First-principles data

Calculations on the S-on-Si defect in atomic layer 2 (site 1, next to 4 Si atoms) of the Si/amorphous Ti0.33Si0.67 junction, sample 2 with HSE06+SOC yield a segregation energy from the bulk of -2.11 eV and a shift of the electron barrier of -0.630 eV.